* BiSbTe3, 2D form: PBEsol ionization energy 5.10 eV
* InSb3Se2Te4, 2D form, fixed BiSb3Se2Te4 cell: PBE (remark: doubtful) ionization energy 4.99 eV
* GeBiSbTe4, 2D form: LDA (remark: doubtful) ionization energy 4.54 eV
* GaSnSbSe4, 2D form: HSE06 (remark: doubtful) ionization energy 5.11 eV
* WSeTe, 2D form: LDA (remark: doubtful) ionization energy 5.56 eV
* lead tin oxide (PbSnO2), 2D form, uniaxial ε = -0.75% along the shortest lattice translation: revPBE (remark: doubtful) ionization energy 5.38 eV
* ordered GeS0.5Se0.5, 2D form, isotropic in-plane strain of +2%: HSE06 ionization energy 4.89 eV
* WMoS4, sheet: r²SCAN ionization energy 6.04 eV